Calculated properties

## Nb5Bi in #65
r2SCAN results
net spin moment: 0.00 μB/atom

## SnO(SO4) in #15
r2SCANh results
net spin moment: 0.00 μB/atom

## Mg3Pd3Au2 in #47
r2SCAN results
incompressibility: 119 GPa

## Nb6OsPt in Pm-3
r2SCAN results
V/N: 17.2 Å³ per atom

## Ge3As2P in #12
G0W0 with spin-orbit coupling results
computed electronic band gap: 1.47 eV

## cubic antiperovskite Na3OBr
TDDFT on the F centre (PBE0, in an embedded cluster) results
TDDFT ⟨E_abs⟩ of the F center: 2.55 eV
photon energy hν of the lowest F-centre band component (TDDFT): 2.55 eV
F-band splitting from TDDFT: 0.00 eV

## LaSb3S6 in P21/m
r2SCAN results
computed minimum direct energy gap: 1.26 eV

## Zn15RuO12S4 in Cm
r2SCAN results
remark: the magnetic order is undecided
net spin moment: 0.06 μB/atom

## pyrite-type CdS2
r2SCAN results
ρ_calc: 4.59 g/cc
energy above the convex hull of competing phases: 51 meV per atom
E_coh: 2.80 eV per atom

## Be7Cd8ZnSi16As32 in #82
r2SCANh results
net spin moment: 0.00 μB/atom

## YAl3Ge3 in #148
r2SCAN+rVV10 results
incompressibility: 68 GPa

## V4Al5 in #12, (11-2) face
r2SCAN results
surface formation energy: 1.90 J/m^2

## Nb8Mo7SbO32 in #42
HSE06 results
formation energy per atom: -2.24 eV per atom

## A15 Nb3Sb, (321) face
PBEsol results
surface formation energy: 2.30 J/m^2

## Nd4AsTe3 in #65
r2SCAN+rVV10 results
remark: 4f moments left out
net spin moment: 0.00 μB/atom

## ordered Hf1.5Ti0.5N in #12
r2SCAN results
formation energy per atom: -1.34 eV per atom